First-principles data

r2SCAN+rVV10 run on AgCdAlTe3 in Cm, self-trapped hole (remark: no self-trapped carrier was found) finished: stabilisation energy of the self-trapped state = 0.00 eV
r²SCAN run on ordered In0.75Al0.25N in Cm, self-trapped electron (remark: no self-trapped carrier was found) finished: stabilisation energy of the self-trapped state = 0.00 eV
r²SCAN run on ZnP2S6 in C2/c, self-trapped electron finished: stabilisation energy of the self-trapped state = 0.64 eV, level position below the CBM = 1.80 eV, lattice deformation energy = 1.16 eV, hopping energy barrier E_hop = 0.14 eV
r²SCAN run on BeCdS2 in Pna21, self-trapped electron (remark: no self-trapped carrier was found) finished: stabilisation energy of the self-trapped state = 0.00 eV
r2SCAN+rVV10 run on C6H4Ag2N2O5 in P21/c, self-trapped electron finished: stabilisation energy of the self-trapped state = 0.49 eV, level position below the CBM = 0.98 eV, lattice deformation energy = 0.49 eV, hopping energy barrier E_hop = 0.09 eV
r²SCAN run on YCuS2 in Pnma, self-trapped electron (remark: no self-trapped carrier was found) finished: stabilisation energy of the self-trapped state = 0.00 eV
r²SCAN run on TaInSr2O6 in I4/m, self-trapped electron (remark: The perfect crystal gains by a distortion that a defect or a carrier set off in another calculation, so it is probably unstable at 0 K, and these numbers are for the undistorted form) finished: stabilisation energy of the self-trapped state = 0.48 eV, level position below the CBM = 1.49 eV, lattice deformation energy = 1.01 eV
r²SCAN run on La2MgPtO6 in P21/c, self-trapped electron finished: stabilisation energy of the self-trapped state = 0.91 eV, level position below the CBM = 2.07 eV, lattice deformation energy = 1.16 eV, hopping energy barrier E_hop = 0.49 eV